Computed values

| Formula | Symmetry | System | Theory | Remark | Result |
|---|---|---|---|---|---|
| Al2La | Fd-3m | Al-site vacancy next to interstitial N | RPBE | not checked against measurements | formation energy relative to the most stable N site in the extreme Al-rich limit, where a native defect has zero formation energy 1.73 eV; formation energy relative to the most stable N site in the extreme La-rich limit, where a native defect has zero formation energy 0.59 eV; formation energy above that of the most favorable N site, for chemical potentials at the middle of their allowed range 1.16 eV |
| Al3Y | P63/mmc | interstitial N next to a vacancy of Al, in a hole beside the vacant site | DFT-r2SCAN | not checked against measurements | formation energy relative to the most stable N site in the extreme Al-rich limit, where a native defect has zero formation energy 1.91 eV; formation energy relative to the most stable N site in the extreme Y-rich limit, where a native defect has zero formation energy 0.73 eV; formation energy above that of the most favorable N site, for chemical potentials at the middle of their allowed range 1.32 eV |
| LaSi2 | I41/amd | interstitial N next to a vacancy of Si, in a hole beside the vacant site | DFT-r2SCAN | not checked against measurements | formation energy relative to the most stable N site in the extreme La-rich limit, where a native defect has zero formation energy 0.00 eV; formation energy relative to the most stable N site in the extreme Si-rich limit, where a native defect has zero formation energy 0.75 eV; formation energy above that of the most favorable N site, for chemical potentials at the middle of their allowed range 0.04 eV |
| Al4Ca | I4/mmm | Ca-site vacancy next to interstitial N | RPBE | not checked against measurements; probably only metastable against splitting into two defects | formation energy relative to the most stable N site in the extreme Al-rich limit, where a native defect has zero formation energy 0.13 eV; formation energy relative to the most stable N site in the extreme Ca-rich limit, where a native defect has zero formation energy 2.79 eV; formation energy above that of the most favorable N site, for chemical potentials at the middle of their allowed range 1.41 eV |
| Ag | Fm-3m | vacancy next to interstitial N | RPBE | not checked against measurements | ΔE_f relative to the most stable N site 0.55 eV |
| Al5Mo | R-3c | Al-site vacancy next to interstitial N, vacancy on the 12c Al site, in a hole beside the vacant site | DFT-r2SCAN | not checked against measurements; probably only metastable against splitting into two defects | formation energy relative to the most stable N site in the extreme Al-rich limit, where a native defect has zero formation energy 1.62 eV; formation energy relative to the most stable N site in the extreme Mo-rich limit, where a native defect has zero formation energy 1.08 eV; formation energy above that of the most favorable N site, for chemical potentials at the middle of their allowed range 1.35 eV |